First-principles data

crystal, space group, system, functional, remark, result
Bi3Se4, R-3m, -, HSE06+D3(BJ), "doubtful: the k-mesh, or the interpolation on it, may be too coarse", density of states within about 0.2 eV of the Fermi energy 0.303 states/eV per atom
cubic Ta₇Ni, Im-3m, (110)-plane biaxial strain: +1.5%, EAM (force field), -, atomic volume 17 Å3/atom